Calculated properties

DFT-r2SCAN run on Ni2Hf0.25Ta0.75Al (Fm-3m), substitutionally disordered alloy finished: formation energy per atom = -0.52 eV atom⁻¹
DFT-r2SCAN run on Mn0.233Sc0.767Ni (Pm-3m), substitutionally disordered alloy finished: mean absolute spin magnetic moment within Mn atomic spheres = 3.86 Bohr magnetons, mean absolute spin magnetic moment within Ni atomic spheres = 0.30 Bohr magnetons
DD-RSH-CAM run on CaMg2N2 (P-3m1), Ca on Mg's site finished: charge-state transition level (0/+) referenced to the VBM = 0.42 eV, charge-state transition level (0/+) under the CBM = 3.25 eV
DFT-r2SCAN run on Cd2OS (110) (I-42d), top layer Cd, then OS finished: surface energy = 0.63 J/m²
r²SCAN with HSE06 band edges run on Al2MoO6 (P42/mnm), Ni_Mo, under the most favorable growth conditions for the defect (remark: further charges may be stable) finished: formation energy at the VBM for charge state -1 = 5.03 eV, formation energy at the VBM for charge state -2 = 6.18 eV
DFT-r2SCAN run on Cu3Sn (111) (Pm-3m), top layer Cu3Sn, then Cu3Sn finished: mean of the two principal surface stresses (tension positive) = 3.2 N/m
r²SCAN with HSE06 band edges run on InAl7N8 (Cm), N_In, chemical potential limit: equilibrium with host decomposition phases finished: formation energy at the VBM for charge state +2 = 3.14 eV, formation energy at the VBM for charge state +1 = 4.36 eV, formation energy at the VBM for charge state 0 = 6.79 eV, formation energy at the VBM for charge state -1 = 9.40 eV, formation energy at the VBM for charge state -2 = 13.16 eV
DFT-HSE06 run on PtIn6Ge2O9 (Fm-3m), In_Pt finished: charge-state transition level (-/0) referenced to the VBM = 1.95 eV, charge-state transition level (-/0) under the CBM = 0.60 eV